First-principles data

Compound & Symmetry & System & Method & Remark & Substitutional energy [eV] \\
\hline
L12 Ni$_{3}$Mn & - & Au on the Mn site (Au$_{Mn}$), sublattice concentration 1/8 & r2SCAN+rVV10 & - & 1.78 \\
ReMo$_{2}$S$_{5}$Te & Cm & Sb on the Te site (Sb$_{Te}$), sublattice concentration 1/4 & r2SCAN+SOC & doubtful: it includes the strain energy of another functional's geometry & -0.23 \\
L12 SnPd$_{3}$ & - & Hf on the Pd site (Hf$_{Pd}$), sublattice concentration 1/24 & PBEsol & doubtful & -0.60 \\
SnS (tin monosulfide) & P4/m & Sb on the S site (Sb$_{S}$) (site 1 of 2), sublattice concentration 1/16 & r2SCAN+rVV10 & doubtful: it includes the strain energy of another functional's geometry & 1.69 \\
triclinic CuWO4 & P-1 & Nb substituting for W, 1 in 4 & GAM & not the ground state; doubtful: it includes the strain energy of another functional's geometry & -0.29 \\
MgBaNa$_{2}$P$_{2}$O$_{8}$ & P-3 & S on the O site (S$_{O}$) (5-fold site), sublattice concentration 1/24 & HSE06 & doubtful: it includes the strain energy of another functional's geometry & 3.43 \\
Sc4AgAl3 & Pmmm & La substituting for Sc (next to 8 Al), 1 in 16 & HSE06 & - & 0.67 \\
Bi$_{4}$Ti$_{3}$Ca & Fmmm & vanadium on the Ti site (site 2 of 2), sublattice concentration 1/12 & PET-OMat-S (machine-learned potential) & - & 0.96 \\